Computed values

Ce3ZnN [P4/mmm]
functional: r2SCAN meta-GGA
energy of formation: -0.73 eV per atom